Simulation summary

Crystal & Space group & System & Functional & Remark & Result & experiment \\
\hline
MgBeCd$_{2}$Te$_{4}$ & Cm, monoclinic & - & DFT-PBEsol & - & directional harmonic mean hole mass ⟨1/m$_{h}$*⟩⁻¹ 0.255 m_0; modulus of rigidity (Hill average) 16.46 GPa; aggregate Young's modulus Y (VRH) 43.79 GPa; Poisson's ratio ν$_{H}$ in the Hill approximation 0.330; polycrystalline longitudinal elastic wave velocity v$_{l}$ 3.527 km/s & - \\
ScTi4Ir5 & P4/mmm & - & DFT (LDA) & - & density of states within about 0.2 eV of the Fermi energy 0.862 states/eV per atom & - \\
Sr$_{2}$FeRuO$_{6}$ & Fm-3m, cubic & - & DFT-r2SCAN & - & V/N 12.1 Å³/atom & - \\
La$_{2}$CuZn$_{4}$Al$_{3}$ & P-4m2, tetragonal & neutral aluminum-on-lanthanum antisite ($\mathrm{Al_{La}}$), periodic cell with 30 atoms & DFT-r2SCAN & - & average outward displacement of the defect's nearest neighbors 0.001 angstrom; max. displacement of host atoms 0.319 angstrom & - \\
Cr23C6 & Fm-3m & - & DFT (LDA) & - & formation energy per atom -0.15 eV per atom & formation enthalpy = -328.4 kJ/mol, or -0.1174 eV/atom (cubic, 298 K) \\
In$_{4}$GaB$_{3}$Sb$_{8}$ & P3m1, trigonal & - & r2SCAN+rVV10 & doubtful: it includes the strain energy of another functional's geometry & mixing energy relative to InBSb$_{2}$ and InGaSb$_{2}$ in the P3m1 structure 1.352 meV atom⁻¹ & - \\
CrPS$_{3}$Te & C2/m, monoclinic & 2D sheet, 2L & r2SCAN+rVV10 & - & net magnetic moment μ 0.50 Bohr magnetons per atom & - \\
BaRh$_{2}$Zn$_{2}$ & I4/mmm, tetragonal & neutral rhodium interstitial ($\mathrm{Rh_{i}}$), periodic cell with 25 atoms & DFT-PBEsol & - & density of states within about 0.4 eV of the Fermi energy 0.557 states/eV per atom & - \\
Ge$_{5}$Si$_{2}$C & Cmm2, orthorhombic & carbon-site arsenic ($\mathrm{As_{C}}$), 1/4 substitution & DFT (LDA) & - & ΔE$_{sub}$ -1.97 eV & - \\
MnCo$_{7}$ & Fm-3m, cubic & neutral cobalt vacancy defect ($\mathrm{Vac_{Co}}$) (next to 10 Co and 2 Mn), periodic cell with 32 atoms & r2SCAN+rVV10 & - & density of states within about 0.4 eV of the Fermi energy 0.719 states/eV per atom; DOS spin polarization near E$_{F}$ -58.17 %; total spin moment per cell 62.36 μB; largest on-site spin moment 3.452 μB & - \\
MoRh3Zn2 & P4/mmm & (101) surface, 10.9 Å film & LDA (VWN) & doubtful: it includes the strain energy of another functional's geometry & surface formation energy 2.59 J/m^2 & - \\
ZrTiSi$_{2}$ & Pmn2$_{1}$, orthorhombic & (100) surface plane, film 7.4 angstroms in thickness & DFT-PBEsol & - & density of states within about 0.2 eV of the Fermi energy 0.621 states/eV per atom & - \\
MnAu$_{4}$Ag & P4/mmm, tetragonal & (101) surface plane, film 6.3 angstroms in thickness & DFT-PBEsol & not the ground state & WF 4.93 eV & - \\
SnPt$_{3}$SSe$_{7}$ & P3m1, trigonal & neutral oxygen interstitial defect ($\mathrm{O_{i}}$), 48-site supercell, all Δμ = 0 relative to the elemental phases & OFR2 & doubtful: it includes the strain energy of another functional's geometry & defect formation enthalpy ΔH$_{f}$ -0.46 eV & - \\
RhPt2Al3 & P4/mmm & (110) surface, 4.1 Å film & DFT-r2SCAN & - & mean distance to the closest neighbouring atom 2.581 angstrom; film thickness measured between the outermost atomic centers 2.054 angstrom; smallest interatomic separation 2.549 angstrom & - \\
palmierite-type Ba$_{3}$V$_{2}$O$_{8}$ & - & barium-site zirconium ($\mathrm{Zr_{Ba}}$) (6-fold site), with 8.33% zirconium & DFT-r2SCAN & - & total spin moment per cell 2 μB & - \\
BaCaCdPAs & Cmc2$_{1}$, orthorhombic & (100) surface plane, film 8.7 angstroms in thickness & DFT-PBEsol & - & ionization potential 3.77 eV & - \\
Ru$_{2}$CuAl$_{3}$ & P4/nmm, tetragonal & - & DFT-HSE06 & - & theoretical bandgap energy 0.00 eV & - \\
Zn$_{4}$O$_{3}$S & I-42m, tetragonal & (100) surface plane, film 11.9 angstroms in thickness & DFT-PBEsol & - & ionization potential 4.84 eV & - \\
Y$_{3}$Au$_{2}$Al$_{3}$ & P31m, trigonal & gold-site cadmium ($\mathrm{Cd_{Au}}$), 1/6 substitution & DFT (LDA) & doubtful: it includes the strain energy of another functional's geometry & ΔE$_{sub}$ 1.45 eV & - \\
TlSbF$_{6}$ & C2/m, monoclinic & (100) surface plane, film 3.8 angstroms in thickness & TASK & - & ionization potential 9.38 eV & - \\
Pd4In3Al & P4/mmm & neutral Pd-on-Al antisite, 32-atom cell & DFT-HSE06 & - & density of states within about 0.4 eV of the Fermi energy 0.282 states/eV per atom & - \\
BaCa$_{2}$Mg$_{2}$Sn$_{2}$ & R-3m, rhombohedral & magnesium-site zinc ($\mathrm{Zn_{Mg}}$), 1/8 substitution & DFT-HSE06 & - & density of states within about 0.4 eV of the Fermi energy 0.175 states/eV per atom & - \\
H-type La$_{2}$Si$_{2}$O$_{7}$ & - & neutral silicon vacancy defect ($\mathrm{Vac_{Si}}$) (site 1 of 4), 44-site supercell, all Δμ = 0 relative to the elemental phases & DFT (LDA) & doubtful: it includes the strain energy of another functional's geometry & defect formation enthalpy ΔH$_{f}$ 12.00 eV & - \\
In2Ga6As2Bi3Sb3 & C2 & - & DFT-r2SCAN & - & mixing energy relative to InGa$_{3}$AsSb$_{3}$ and InGa$_{3}$AsBi$_{3}$ in the Pmm2 structure 3.069 meV atom⁻¹ & - \\
Ag5Zn2Ga4 & C2/m & - & DFT (LDA) & doubtful: it includes the strain energy of another functional's geometry & formation energy per atom 0.01 eV per atom & - \\
CsCaBr$_{3}$ & Cmcm, orthorhombic & (100) surface plane, film 6.4 angstroms in thickness & DFT-HSE06 & - & mean distance to the closest neighbouring atom 2.986 angstrom; film thickness measured between the outermost atomic centers 6.822 angstrom; smallest interatomic separation 2.763 angstrom & - \\
Sr$_{2}$MgCu$_{3}$As$_{4}$ & P-4m2, tetragonal & neutral copper vacancy defect ($\mathrm{Vac_{Cu}}$) (5-fold site), periodic cell with 40 atoms & DFT-PBEsol & - & density of states within about 0.4 eV of the Fermi energy 0.215 states/eV per atom & - \\
RbK2Mn2F7 & I4/mmm & Al-on-Mn substitution, 1 of 4 replaced & WC & not the ground state; doubtful: the moment doesn't fit the electron count, so bands are partly filled on this k-mesh & total spin moment per cell 14.46 μB; largest on-site spin moment 4.531 μB & - \\
Ca$_{2}$MgPt$_{2}$ & - & thin (100)-oriented layer, t ≈ 9 Å, outermost Ca atoms replaced with Ba & DFT-r2SCAN & - & WF 2.16 eV & - \\
Nb$_{5}$S$_{2}$ & P-1, triclinic & neutral niobium vacancy defect ($\mathrm{Vac_{Nb}}$) (13-fold site), periodic cell with 28 atoms & AM05 & - & density of states within about 0.4 eV of the Fermi energy 0.716 states/eV per atom & - \\
V2MoCr & Fm-3m & - & DFT-PBEsol & - & density of states within about 0.2 eV of the Fermi energy 0.796 states/eV per atom; mean Fermi velocity ⟨v$_{F}$⟩ 5.363 10⁵ m/s; modulus of rigidity (Hill average) 67.39 GPa; aggregate Young's modulus Y (VRH) 184.7 GPa; elastic tensor component C$_{11}$ 402.5 GPa; elastic tensor component C$_{12}$ 155.8 GPa & - \\